Computed values

crystal & space group & system & functional & remark & result \\
\hline
Nb$_{6}$PdTa$_{5}$ & #71 & (001) face, 13.7 Å thick film & HSE06 & - & calculated bandgap 0.00 eV \\
In$_{5}$Se$_{8}$ & #119 & V$_\text{Se}$ (q = 0) (3-fold site), Se-rich limit, 26-atom supercell & PBEsol & - & E$_{form}$ -0.32 eV \\
YZn$_{9}$Zr$_{2}$ & #12 & Ta$_\text{Zr}$, 1/6 substitution & r²SCAN+SOC & - & electronic DOS in a window of about ±0.4 eV centered on the Fermi energy 0.599 states/eV per atom \\
SnSi6C & Cm & (010) surface, 3.6 Å film & LDA & doubtful: it includes the strain energy of another functional's geometry & surface energy per unit area 1.00 J/m^2 \\